Computed values

La2Zn4AlGa3 in C222 was studied in HSE06 (remark: doubtful), where its density of states N(E) averaged over approximately EF ± 0.2 eV equals 0.284 states/eV per atom.
tetragonal LaAu2Zn2 in I4/mmm, #139 (uniaxially strained by +1.5% along [001]) was studied in vdW-DF-cx, where its density of states N(E) averaged over approximately EF ± 0.2 eV equals 0.544 states/eV per atom.
Gd2Co2Si5Ge in Amm2 was studied in HSE06, where its density of states N(E) averaged over approximately EF ± 0.2 eV equals 0.220 states/eV per atom, its spin polarization ratio near the Fermi energy equals 0.11 % and its maximum atom-resolved spin moment equals 7.076 μ_B.
TiPt6Pd in P4/mmm (-2% biaxial strain in the (001) plane) was studied in LDA, where its density of states N(E) averaged over approximately EF ± 0.2 eV equals 0.909 states/eV per atom.
Within HSE06, tetragonal TiNi4Al5 in P4/mmm, #123 is found to have a density of states N(E) averaged over approximately EF ± 0.2 eV of 0.331 states/eV per atom.
CsCl-type CoAl (+4.5% shear deformation between [001] and [110]) was studied in AM05, where its density of states N(E) averaged over approximately EF ± 0.2 eV equals 0.488 states/eV per atom, its ⟨vF⟩ equals 3.090 10⁵ m/s, its strain energy per atom equals 11.13 meV/atom and its stress in shear equals 7.043 GPa.
orthorhombic AgSn2 in Pnnm, #58 was studied in LDA, where its density of states N(E) averaged over approximately EF ± 0.2 eV equals 0.397 states/eV per atom.
TaTiSi in Fmmm was studied in LDA, where its density of states N(E) averaged over approximately EF ± 0.2 eV equals 0.660 states/eV per atom.
Within MN15-L, SnGe3 in P-4m2 is found to have a density of states N(E) averaged over approximately EF ± 0.2 eV of 0.017 states/eV per atom.
Within rMS-RPBEl, hexagonal Zr3Cu2AuAl3 in P-62m, #189 is found to have a density of states N(E) averaged over approximately EF ± 0.2 eV of 0.368 states/eV per atom.
Within optB88-vdW, orthorhombic Ag2CdPbS2Se2 in Fmm2, #42 is found to have a density of states N(E) averaged over approximately EF ± 0.2 eV of 0.290 states/eV per atom.
Within PBEsol, rhombohedral Mg2Zn3Al in R-3m, #166 (+0.8% (0001) biaxial strain) is found to have a density of states N(E) averaged over approximately EF ± 0.2 eV of 0.325 states/eV per atom, a strain energy per atom of 0.845 meV/atom and an average in-plane stress (tensile positive) of 1.015 GPa.